| crystal | space group | case | functional | calculated electronic band gap [eV] |
|---|---|---|---|---|
| Ti3Mn | Immm | under 1.5 GPa | r2SCAN+rVV10 | 0.0 |